Crystal & Case & Theory & Remark & Result \\
\hline
a-(Al$_{2}$O$_{3}$)$_{0.47}$(La$_{2}$O$_{3}$)$_{0.27}$(SiO$_{2}$)$_{0.261}$ & - & r²SCAN+rVV10 & a learned potential made the glass & volumetric mass density 4.19 g/cm3 \\
a-Ge$_{22}$Sb$_{9}$Te$_{45}$Se$_{24}$ & - & r²SCAN+rVV10 & a learned potential made the glass & volumetric mass density 5.20 g/cm3 \\
Co$_{58}$Mn$_{9}$B$_{33}$ metallic glass & - & DFT-r2SCAN & a learned potential made the glass & harmonic specific heat at 100 K 0.213 kJ/(kg K); harmonic specific heat at 150 K 0.321 kJ/(kg K); harmonic specific heat at 200 K 0.394 kJ/(kg K); harmonic specific heat at 250 K 0.443 kJ/(kg K); harmonic specific heat at 300 K 0.476 kJ/(kg K); harmonic specific heat at 400 K 0.517 kJ/(kg K) \\
a-Zr$_{18.18}$Al$_{18.18}$O$_{63.64}$ (at.%) & substitutional C impurity at the Al site (CAl), avg. over sites & DFT-HSE06 & this method failed its lab check; a learned potential made the glass & E(+1/0) - E$_{VBM}$ 4.54 eV; E$_{CBM}$ - E(+1/0) 0.74 eV; E(0/-1) - E$_{VBM}$ 3.13 eV; E$_{CBM}$ - E(0/-1) 2.14 eV; E(+1/-1) - E$_{VBM}$ 3.83 eV; E$_{CBM}$ - E(+1/-1) 1.44 eV \\